DFT results

* ZnInGaO$_4$ (R3m), N dopant on an O site (N$_{\mathrm{O}}$), ordered model, (3 Ga + 1 Zn)-coordinated O site, charge -1, no free-carrier scattering, 1e20 defects/cm³: PBEsol (partly with r2SCAN force constants) + T-matrix and Boltzmann transport (remark: the same calculation in r2SCAN missed its lab check on dopants that give free carriers; the defect's scattering is probably a little low; the real, disordered material conducts heat much less well) mean defect-induced phonon scattering rate at 1.5 THz 0.46 ns⁻¹